Crystal & Space group & Case & Functional & Remark & Result & experiment \\
\hline
CuHf$_3$Rh$_2$ & P4/mmm & - & optB86b-vdW & - & N(E) within ~0.2 eV of E$_F$ 0.731 states/eV per atom & - \\
Ti3ZrC4 & P-6m2 & on the lattice of Hf3ZrC4 & hybrid DFT (HSE06) & - & N(E) within ~0.2 eV of E$_F$ 0.206 states/eV per atom & - \\
Ir$_2$NiZr & P4/mmm & - & DFT (r2SCAN) & - & N(E) within ~0.2 eV of E$_F$ 0.736 states/eV per atom; Fermi velocity averaged over the Fermi surface 4.076 10⁵ m/s; free-carrier plasma energy averaged over all directions 5.350 eV; basal-plane Drude plasma energy ħω_p 5.679 eV; Drude plasma energy ħω_p along the c axis 4.621 eV; mean ρ$_0$ × λ over crystal directions 9.282 10⁻¹⁶ Ω m² & - \\
Se$_6$Sn$_2$Ti & C2/m & - & rVV10 & - & N(E) within ~0.2 eV of E$_F$ 0.365 states/eV per atom & - \\
Ag$_3$CrS$_4$ & P$\bar{4}$3m & using the CrAg$_3$Se$_4$ cell parameters & MS2 & - & N(E) within ~0.2 eV of E$_F$ 0.675 states/eV per atom; spin polarization near the Fermi level 29.61 %; largest single-site spin moment (m$_{max}$) 1.813 μB & - \\
FeGe2 & I4/mcm & -0.8% uniaxial strain along [001] & DFT (r2SCAN) & - & N(E) within ~0.2 eV of E$_F$ 0.391 states/eV per atom; spin polarization near the Fermi level -8.44 %; largest single-site spin moment (m$_{max}$) 1.984 μB; strain energy E$_s$ 0.690 meV per atom; uniaxial stress (+ tensile, − compressive) -2.034 GPa & unstrained FeGe2 (I4/mcm): ordered moment 1 μB (for Fe, 4.2 K, approximate) \\
GePtZr & P2$_1$/m & - & BEEF-vdW & - & N(E) within ~0.2 eV of E$_F$ 0.587 states/eV per atom & - \\
Al$_5$Hf & Cmmm & +1% strain applied along the [001] axis & r²SCAN-L & - & N(E) within ~0.2 eV of E$_F$ 0.546 states/eV per atom; strain energy E$_s$ 0.260 meV per atom; uniaxial stress (+ tensile, − compressive) 0.713 GPa & - \\
LaCoIn5 & P4/mmm & - & SCAN+rVV10 & - & N(E) within ~0.2 eV of E$_F$ 0.362 states/eV per atom & - \\
BaGa$_2$NiRh & I$\bar{4}$m2 & - & rSCAN & - & N(E) within ~0.2 eV of E$_F$ 0.370 states/eV per atom & - \\
BaGeSi & P$\bar{6}$m2 & - & sX-LDA & - & N(E) within ~0.2 eV of E$_F$ 0.505 states/eV per atom & - \\
CdCuGe$_2$P$_4$ & I$\bar{4}$ & - & DFT (r2SCAN) & - & N(E) within ~0.2 eV of E$_F$ 0.475 states/eV per atom & - \\
Ag$_3$Ni$_3$Sn$_2$ & P$\bar{6}$m2 & - & DFT (PBEsol) & - & N(E) within ~0.2 eV of E$_F$ 0.599 states/eV per atom; Hill shear modulus 39.98 GPa; Young's modulus (Voigt–Reuss–Hill average) 109.0 GPa; second-order elastic constant C$_{11}$ 173.2 GPa; second-order elastic constant C$_{12}$ 103.9 GPa; second-order elastic constant C$_{13}$ 109.3 GPa & - \\
Ca$_2$Ga$_3$ & Immm & using the Ca$_2$Al$_3$ cell parameters & SOGGA & - & N(E) within ~0.2 eV of E$_F$ 0.591 states/eV per atom & - \\
Mn$_2$N (dimanganese nitride) & P6$_3$/mmc & - & HISS & - & N(E) within ~0.2 eV of E$_F$ 0.304 states/eV per atom; Hill shear modulus 208.6 GPa; Young's modulus (Voigt–Reuss–Hill average) 501.1 GPa; second-order elastic constant C$_{11}$ 542.9 GPa; second-order elastic constant C$_{12}$ 145.4 GPa; second-order elastic constant C$_{13}$ 98.91 GPa & - \\
ScSnTe & P4/nmm & (001) plane strained biaxially by -1% & DFT-LDA & - & N(E) within ~0.2 eV of E$_F$ 0.471 states/eV per atom; strain energy E$_s$ 2.678 meV per atom; avg. in-plane stress (+ = tension) -1.893 GPa & - \\
A15 elemental iron & - & - & WC & - & N(E) within ~0.2 eV of E$_F$ 1.189 states/eV per atom; spin polarization near the Fermi level -5.13 %; largest single-site spin moment (m$_{max}$) 2.306 μB & Fe (fcc, Fm-3m): ordered moment 0.7 μB (for Fe, metastable fcc phase) \\
Ga2PSb & C2/m & - & DFT (PBEsol) & - & N(E) within ~0.2 eV of E$_F$ 0.424 states/eV per atom; Fermi velocity averaged over the Fermi surface 9.140 10⁵ m/s; Hill shear modulus 23.42 GPa; Young's modulus (Voigt–Reuss–Hill average) 63.68 GPa; Poisson's ratio ν$_H$ in the Hill approximation 0.359; polycrystalline P-wave velocity 4.163 km/s & - \\
Cs$_2$F$_6$NaZn & Fm$\bar{3}$m & under 4 GPa & vdW-DF-C09 & doubtful: the average over energy may be far from the value at the Fermi level itself, and can even change the other way & N(E) within ~0.2 eV of E$_F$ 1.480 states/eV per atom & - \\
Nb$_3$Pt$_4$ & I4/mmm & - & hybrid DFT (HSE06) & - & N(E) within ~0.2 eV of E$_F$ 0.424 states/eV per atom & - \\
AlGa$_2$Ni$_2$ & P$\bar{3}$m1 & (0001) plane strained biaxially by -1% & TPSS & - & N(E) within ~0.2 eV of E$_F$ 0.268 states/eV per atom & - \\
SiW & P4/nmm & +2% strain applied along the [100] axis & hybrid DFT (HSE06) & - & N(E) within ~0.2 eV of E$_F$ 0.206 states/eV per atom; Fermi velocity averaged over the Fermi surface 4.879 10⁵ m/s; strain energy E$_s$ 5.195 meV per atom; uniaxial stress (+ tensile, − compressive) 5.947 GPa & - \\
CoGe$_2$IrLu & I$\bar{4}$m2 & - & DFT (PBEsol) & - & N(E) within ~0.2 eV of E$_F$ 0.429 states/eV per atom & - \\
AuLi & P2$_1$3 & using the AuZn cell parameters & DFT (r2SCAN) & - & N(E) within ~0.2 eV of E$_F$ 0.221 states/eV per atom & - \\
AlPtS$_2$ & R$\bar{3}$m & - & OFR2 & - & N(E) within ~0.2 eV of E$_F$ 0.463 states/eV per atom; Fermi velocity averaged over the Fermi surface 4.197 10⁵ m/s & - \\
CSiTa$_2$ & P6$_3$/mmc & - & DFT (PBEsol) & - & N(E) within ~0.2 eV of E$_F$ 0.326 states/eV per atom; Hill shear modulus 123.2 GPa; Young's modulus (Voigt–Reuss–Hill average) 315.1 GPa; second-order elastic constant C$_{11}$ 339.6 GPa; second-order elastic constant C$_{12}$ 153.4 GPa; second-order elastic constant C$_{13}$ 200.9 GPa & - \\
Ag3Zn & I4/mmm & - & DFT (r2SCAN) & - & N(E) within ~0.2 eV of E$_F$ 0.262 states/eV per atom; Fermi velocity averaged over the Fermi surface 14.01 10⁵ m/s & - \\
Al$_3$Cu$_2$Ta$_3$ & P3m1 & - & hybrid DFT (HSE06) & - & N(E) within ~0.2 eV of E$_F$ 0.318 states/eV per atom & - \\
MoReS$_3$Te & P3m1 & - & rMS-RPBEl & - & N(E) within ~0.2 eV of E$_F$ 0.391 states/eV per atom & - \\
Ga$_2$Ti$_5$W & I4/mmm & - & DFT (r2SCAN) & doubtful: the average over energy may be far from the value at the Fermi level itself, and can even change the other way & N(E) within ~0.2 eV of E$_F$ 1.114 states/eV per atom & - \\
HfSiZr & Ima2 & - & BEEF-vdW & - & N(E) within ~0.2 eV of E$_F$ 0.455 states/eV per atom & - \\
C$_2$NbSi$_2$Ti$_3$ & Pmm2 & - & optB86b-vdW & - & N(E) within ~0.2 eV of E$_F$ 0.676 states/eV per atom & - \\